Simulation summary

PET-OMat-S (machine-learned potential) predicts that La<sub>3</sub>Rh<sub>2</sub>NiSn<sub>3</sub> (space group P-62m) has an atomic volume of 22.9 A^3/atom.

PBEsol+U predicts that a neutral molybdenum monovacancy in MoRh<sub>2</sub>Al (space group P4/mmm) (32-atom cell) has a density of states within about 0.4 eV of the Fermi energy of 0.476 states/eV per atom.

GGA-PBEsol predicts that the (100) BaY<sub>2</sub>NiO<sub>5</sub> surface (space group Immm) (5.6 Å film) (remark: not the ground state; doubtful: two programs disagree under PBEsol) has a net magnetic moment μ of 0.22 μB per atom.

r²SCAN predicts that Cd substituting for Al (site 2 of 2) in VFe4Al3 (space group P4/mmm) (1 in 12) (remark: doubtful) has a density of states within about 0.4 eV of the Fermi energy of 0.562 states/eV per atom, a net μ<sub>spin</sub> per cell of 7.95 μB and a largest atomic spin magnetic moment of 2.567 μB.

GGA-PBEsol gives ordered Hf<sub>0.75</sub>Zr<sub>0.25</sub>Fe (space group P4/mmm) a computed energy band gap of 0.00 eV.

PET-OMat-S (machine-learned potential) gives LaAuSi (space group P-6m2) an incompressibility of 84 GPa.

r²SCAN+rVV10 gives B substituting for Se in Ta2Se (space group P4/nmm) (1 in 8) a length of lattice vector a of 3.339 angstrom, a c-axis length of 9.849 angstrom, an average distance from the impurity site to the 5 nearest atoms of 2.309 angstrom and a relative variation of the volume per atom of -3.051 %.

HSE gives zinc replacing palladium (next to 2 Co and 10 Pd) in CoPd<sub>7</sub> (space group Fm-3m) (1 in 28) a density of states within about 0.4 eV of the Fermi energy of 0.473 states/eV per atom, an electron spin polarization in an energy window around E<sub>F</sub> of -58.86 %, a net μ<sub>spin</sub> per cell of 18.62 μB and a largest atomic spin magnetic moment of 2.613 μB.

r²SCAN predicts that a neutral O vacancy (site 1 of 8) in CdZnGeO4 (space group Cm) (28-atom cell) has an average outward relaxation of the first-neighbor shell around the defect of 0.018 angstrom and a maximum host-atom displacement of 0.307 angstrom.

r²SCAN predicts that a (100) slab of Y<sub>2</sub>Zn<sub>2</sub>Al (about 10 Å thick (on the ordered crystal's own axes), with Sc for the outermost Y) has a density of states within about 0.2 eV of the Fermi energy of 0.875 states/eV per atom.

HSE predicts that the (100) surface of MgCd2Hg2Se5 (space group I-4m2) (4.3 Å film) has an E<sub>vac</sub> − E<sub>VBM</sub> of 6.03 eV.

r²SCAN-L gives SnPtS3Se (space group Cm) (remark: doubtful) an electron effective mass of 0.46 m_0.

PET-OMat-S (machine-learned potential) predicts that TaNb<sub>2</sub>W<sub>2</sub>Mo (space group Cmmm) has an atomic volume of 17.0 A^3/atom.

r²SCAN+D3(BJ)-ATM predicts that a neutral Ti interstitial in Ti6Sn2O (space group Fm-3m) (36-atom cell) has a density of states within about 0.4 eV of the Fermi energy of 0.941 states/eV per atom.

GGA-PBEsol gives Fe<sub>5</sub>Pd<sub>7</sub> (space group C2/m) a wavenumber of the lowest-lying optical phonon at the Brillouin zone centre (negative if imaginary) of 42.46 cm-1.

GGA-PBEsol gives the (001) MnCo<sub>4</sub>Ge<sub>6</sub> surface (space group I-42m) (8.5 Å film) a mean nearest-neighbor separation of 2.326 angstrom, a z<sub>max</sub> − z<sub>min</sub> of the slab's atomic positions of 8.094 angstrom and a shortest interatomic contact of 2.240 angstrom.